hafnium(IV) nitride in C2/m, He<sub>i</sub> defect by r2SCAN => binding energy E<sub>b</sub> of one inserted He atom -0.71 eV, volume occupied by a single inserted He atom 1.8 Å3, difference in total cell magnetic moment (with minus without one interstitial He atom) 0.00 μB
LaEuN<sub>3</sub> in Cmcm, He<sub>i</sub> defect by r2SCAN => binding energy E<sub>b</sub> of one inserted He atom -1.54 eV, volume occupied by a single inserted He atom 7.1 Å3, difference in total cell magnetic moment (with minus without one interstitial He atom) -0.03 μB
KAlTaO<sub>3</sub>F<sub>3</sub> in Ima2, He<sub>i</sub> defect by r2SCAN (remark: in a cell of 18 atoms) => binding energy E<sub>b</sub> of one inserted He atom -0.14 eV, volume occupied by a single inserted He atom 2.8 Å3
beta-aluminum titanate in Cmcm, He<sub>i</sub> defect by r2SCAN => binding energy E<sub>b</sub> of one inserted He atom -0.60 eV, volume occupied by a single inserted He atom 1.4 Å3, difference in total cell magnetic moment (with minus without one interstitial He atom) 0.00 μB
LaCeTiO5 in P21/m, interstitial He by r2SCAN => binding energy E<sub>b</sub> of one inserted He atom -0.55 eV, volume occupied by a single inserted He atom 4.1 Å3, difference in total cell magnetic moment (with minus without one interstitial He atom) 0.00 μB
Na<sub>2</sub>Mg<sub>2</sub>NiGa<sub>4</sub>Al<sub>18</sub>Ti<sub>2</sub>O<sub>41</sub> in Cm, He<sub>i</sub> defect by r2SCAN => binding energy E<sub>b</sub> of one inserted He atom -0.32 eV, volume occupied by a single inserted He atom 1.3 Å3, difference in total cell magnetic moment (with minus without one interstitial He atom) 0.01 μB
Nb<sub>6</sub>AsSeS<sub>6</sub> in P-6, He<sub>i</sub> defect by r2SCAN => binding energy E<sub>b</sub> of one inserted He atom -0.01 eV, volume occupied by a single inserted He atom 0.4 Å3, difference in total cell magnetic moment (with minus without one interstitial He atom) 0.00 μB
monoclinic thorium dicarbide, He<sub>i</sub> defect by r2SCAN => binding energy E<sub>b</sub> of one inserted He atom -1.99 eV, volume occupied by a single inserted He atom 6.9 Å3, difference in total cell magnetic moment (with minus without one interstitial He atom) 0.00 μB
vanadium pentoxide in Pnma, He<sub>i</sub> defect by r2SCAN => binding energy E<sub>b</sub> of one inserted He atom -0.36 eV, volume occupied by a single inserted He atom 14.3 Å3, difference in total cell magnetic moment (with minus without one interstitial He atom) 0.00 μB
CaSc8SiS10 in P1, interstitial He by r2SCAN => binding energy E<sub>b</sub> of one inserted He atom -0.35 eV, volume occupied by a single inserted He atom 3.4 Å3, difference in total cell magnetic moment (with minus without one interstitial He atom) 0.00 μB
FeNiP<sub>6</sub> in Pn-3, He<sub>i</sub> defect by r2SCAN => binding energy E<sub>b</sub> of one inserted He atom -0.24 eV, volume occupied by a single inserted He atom 1.0 Å3, difference in total cell magnetic moment (with minus without one interstitial He atom) 0.00 μB
Dy3Ni6Si2 in Im-3m, interstitial He by r2SCAN (remark: 4f moments left out) => binding energy E<sub>b</sub> of one inserted He atom -2.17 eV, volume occupied by a single inserted He atom 6.2 Å3, difference in total cell magnetic moment (with minus without one interstitial He atom) 2.08 μB